Calculated properties

| compound | space group | case | method | remark | result |
|---|---|---|---|---|---|
| Al2Ag2Te3S | C2 | N substituting for S (N_S) | r2SCAN+rVV10 with HSE06 band edges | - | transition level above valence band (0/-1) 0.07 eV; transition level below conduction band (0/-1) 2.09 eV |
| Sr7GeN6 | Pbcn | interstitial Ge | DD-RSH-CAM | - | transition level above valence band (+4/+2) 0.79 eV; transition level below conduction band (+4/+2) 1.72 eV; transition level above valence band (+2/+1) 1.59 eV; transition level below conduction band (+2/+1) 0.92 eV |
| ZnAs2 | P43212 | Te substituting for As (Te_As), site 8b at 0.0 0.98 0.87 | r2SCAN with HSE06 band edges | further charges may be stable | transition level above valence band (+1/0) 1.48 eV; transition level below conduction band (+1/0) 0.25 eV |
| ZnCuAgSiTe4 | I-4 | N substituting for Te (N_Te) | r2SCAN+rVV10 with HSE06 band edges | - | transition level above valence band (0/-1) 0.04 eV; transition level below conduction band (0/-1) 0.94 eV |
| AlN | - | Zr–Si defect pair (Zr_Al–Si_Al) | PBE0 | the host may rearrange around Si_Al–Zr_Al(-1) | transition level above valence band (0/-1) 5.37 eV |
| Ba2Ca(BO3)2 | C2/m | F on O's site, site 4i at 0.28 0 0.18 | HSE | - | transition level above valence band (+1/-1) 4.42 eV; transition level below conduction band (+1/-1) 1.48 eV |
| Hf2Ba3O7 | I4/mmm | O interstitial (O_i) | r2SCAN with HSE06 band edges | - | transition level above valence band (0/-2) 2.50 eV; transition level below conduction band (0/-2) 2.69 eV |
| Gd2S3-type Y2O3 | - | N substituting for O (N_O), site 4c at 0.13 0.25 0.78 | r2SCAN with HSE06 band edges | - | transition level above valence band (0/-1) 2.05 eV; transition level below conduction band (0/-1) 2.23 eV |
| ZnLaPO | P4/nmm | P vacancy (V_P) | HSE | further charges may be stable | transition level above valence band (+1/0) 1.43 eV; transition level below conduction band (+1/0) 0.00 eV |
| Ba3NF3 | P21/m | N interstitial (N_i) | HSE | further charges may be stable | transition level above valence band (+3/+2) 0.14 eV; transition level below conduction band (+3/+2) 2.14 eV; transition level above valence band (+2/+1) 0.28 eV; transition level below conduction band (+2/+1) 2.00 eV; transition level above valence band (+1/0) 1.20 eV; transition level below conduction band (+1/0) 1.07 eV |
| Pd3Ta2Se8 | Pbam | Br substituting for Se (Br_Se), site 4h at 0.07 0.38 0.5 | HSE | - | transition level above valence band (+1/0) 0.92 eV; transition level below conduction band (+1/0) 0.31 eV |
| GeSb2Te4 | R3m | Ge vacancy | r2SCAN+rVV10 with HSE06 band edges | further charges may be stable | transition level above valence band (0/-1) 0.00 eV; transition level below conduction band (0/-1) 0.40 eV; transition level above valence band (-1/-2) 0.00 eV; transition level below conduction band (-1/-2) 0.40 eV |
| Ra2B5O9I | Pnn2 | B vacancy (V_B), site 4c at 0.26 0.99 0.13 | r2SCAN with HSE06 band edges | further charges may be stable | transition level above valence band (-1/-3) 3.01 eV; transition level below conduction band (-1/-3) 2.34 eV |
| SnZnSbAs | Cc | Al substituting for Sn (Al_Sn) | r2SCAN+rVV10 with HSE06 band edges | - | transition level above valence band (0/-1) 0.01 eV; transition level below conduction band (0/-1) 0.50 eV |
| tetragonal VLaO4 | - | O interstitial (O_i) | HSE | - | transition level above valence band (+1/0) 0.95 eV; transition level below conduction band (+1/0) 3.63 eV; transition level above valence band (0/-2) 3.58 eV; transition level below conduction band (0/-2) 1.00 eV |
| sulvanite-type TaCu3S4 | P-43m | interstitial H atom (H_i) | HSE | - | transition level above valence band (+1/0) 1.54 eV; transition level below conduction band (+1/0) 1.38 eV; transition level above valence band (0/-1) 1.60 eV; transition level below conduction band (0/-1) 1.32 eV |
| Y5ScN6 | C2/m | Zr on Sc's site | HSE | - | transition level above valence band (+1/0) 1.07 eV; transition level below conduction band (+1/0) 0.00 eV |
| GaAs | - | H–Mg defect pair (H_i–Mg_Ga) | r²SCAN | - | transition level above valence band (0/-2) 1.05 eV |
| TiBaO3 | C2221 | O vacancy (V_O), site 4b at 0 0.52 0.25 | HSE | further charges may be stable | transition level above valence band (+2/+1) 3.60 eV; transition level below conduction band (+2/+1) 0.00 eV; transition level above valence band (+1/0) 3.60 eV; transition level below conduction band (+1/0) 0.00 eV |
| bixbyite In2O3 | Ia-3 | interstitial N | HSE | further charges may be stable | transition level above valence band (+3/+2) 1.04 eV; transition level below conduction band (+3/+2) 1.55 eV; transition level above valence band (+2/+1) 1.86 eV; transition level below conduction band (+2/+1) 0.73 eV; transition level above valence band (+1/0) 2.14 eV; transition level below conduction band (+1/0) 0.45 eV |
| Zn2GeSiN4 | I-4 | Ni substituting for Zn (Ni_Zn), site 2c at 0 0.5 0.25 | HSE | - | transition level above valence band (+1/0) 0.55 eV; transition level below conduction band (+1/0) 3.46 eV; transition level above valence band (0/-1) 3.31 eV; transition level below conduction band (0/-1) 0.70 eV |
| cubic antiperovskite K3OI | - | interstitial H atom (H_i) | HSE | - | transition level above valence band (+1/0) 2.30 eV; transition level below conduction band (+1/0) 0.08 eV |
| AgBi3O2(PO4)2 | P1 | O vacancy, site 1a at 0.82 0.35 0.01 | r2SCAN with HSE06 band edges | further charges may be stable | transition level above valence band (+2/0) 1.87 eV; transition level below conduction band (+2/0) 1.85 eV |
| Ba6Te3SeS2 | C2/m | Ba vacancy (V_Ba), site 8j at 0.25 0.33 0.73 | r2SCAN+rVV10 with HSE06 band edges | - | transition level above valence band (+2/-1) 0.55 eV; transition level below conduction band (+2/-1) 1.80 eV; transition level above valence band (-1/-2) 0.88 eV; transition level below conduction band (-1/-2) 1.47 eV |